Calculated properties

compound & system & method & remark & result \\
\hline
dimer-reconstructed Si(100)-(2×1) surface with each dimer atom capped by one F & etch step F(g) → F (on the site's own Sn), with the surface's Si-Si parted, and Si-F formed, and Sn-F parted (the first reaction of F• near the Sn-Si back bond of (*Si)SnF3; once the site has reacted with 2 F2; Sn in place of the reacting Si atom), 1.18 nm² cell & r2SCAN+rVV10 & not checked against measurements & reaction energy from the separated reactants to the product -3.70 eV \\
reaction AlH$_{2}$(CH$_{3}$O)* → AlH(CH$_{3}$O)* + H* on Al-terminated D023-ZrAl$_{3}$(110) & - & RPBE//rev-vdW-DF2 & this method puts whole depositions too far uphill & ΔE of reaction with adsorbates at infinite separation 0.11 eV \\
the reaction CCCH2CC(O)O* → CCH2CC(O)O* + C* on Ir(100) & - & optB88-vdW//rev-vdW-DF2 & not checked against measurements & ΔE of reaction with adsorbates at infinite separation -0.55 eV \\
reaction Al(CH3)(Cp)* → Al(CH3)* + (Cp)* on Al/Cu-terminated θ-CuAl2(101) & - & RPBE//rev-vdW-DF2 & this method puts whole depositions too far uphill & ΔE of reaction with adsorbates at infinite separation -0.13 eV \\
Ru(C2H5)Cl3(a) → RuCl3(a) + C2H5(a), RuAl(110), Al/Ru termination & - & optB88-vdW//rev-vdW-DF2 & this method puts whole depositions too far uphill & ΔE of reaction with adsorbates at infinite separation 0.49 eV \\
bare Co(0001) & reaction SiH3(NiPr2) → SiH3* + NiPr2* (dissociative adsorption), 0.84 nm² cell & r2SCAN+rVV10 & not checked against measurements; crowded by its periodic images & reaction energy relative to the separated reactants -2.21 eV \\
α-cristobalite SiO2(101) with 4.9 single silanols per nm² & reaction O-La(C5H5)2* + O3 → O-La(C5H5)(C5H5O3)* (oxidant's insertion; following O-H* + LaCp3 → O-La(C5H5)2* + CpH; the grafted La is bonded to two O and two OH of the surface), 1.63 nm² cell & HSE06-D3(BJ)//r2SCAN+rVV10 & not checked against measurements & reaction energy relative to the separated reactants, product at the best site found -1.13 eV \\
detachment of PF$_{3}$ from surface-bound Rh(PF$_{3}$), with both PF$_{3}$ and Rh staying adsorbed, on Rh(100) & - & r2SCAN+rVV10//rev-vdW-DF2 & this method puts whole depositions too far uphill; a ligand is bound by another atom than usual & ΔE of reaction with adsorbates at infinite separation -0.06 eV \\
formation of CO* and adsorbed atomic carbon from CCO* on molybdenum (321) precovered with O at an areal density of 18.9 at./nm² & 1.11 nm² cell & RPBE//rev-vdW-DF2 & not checked against measurements; the surface itself rearranges; the layer rearranges into a lower form than its reference; an adsorbed state may be short-lived; the layer rearranges into a higher form than its reference, and a lower one may exist; the layer has a lower arrangement that the search missed; may include a further rebuilding of the surface & ΔE of reaction with adsorbates at infinite separation -3.53 eV \\
CHCHCH* dissociation to C$_{2}$H$_{2}$* + CH* on Ni$_{2}$Al$_{3}$(10-11)-Al & - & RPBE//rev-vdW-DF2 & not checked against measurements & ΔE of reaction with adsorbates at infinite separation -0.59 eV \\
loss of one O atom from adsorbed N$_{2}$O to the Pt(111) surface, leaving N$_{2}$* and O* & - & rev-vdW-DF2 & not checked against measurements & ΔE of reaction with adsorbates at infinite separation -1.73 eV \\
CN(ads) → C(ads) + N(ads) over Al-terminated NiAl (100) & - & rev-vdW-DF2 & not checked against measurements & ΔE of reaction with adsorbates at infinite separation -1.11 eV \\
the reaction MoO2Br2* + H* → MoO2Br* + HBr* on Mo/Si-terminated tetragonal MoSi2(110) & - & r2SCAN+rVV10//rev-vdW-DF2 & this method puts whole depositions too far uphill & ΔE of reaction with adsorbates at infinite separation 1.42 eV \\
formation of Mo(NH$_{2}$)(CO)$_{4}$* and CO* from Mo(NH$_{2}$)(CO)$_{5}$* on the Mo/N-terminated (001) facet of β-phase Mo$_{2}$N & - & rev-vdW-DF2 & this method puts whole depositions too far uphill; a ligand is bound by another atom than usual & ΔE of reaction with adsorbates at infinite separation -1.89 eV \\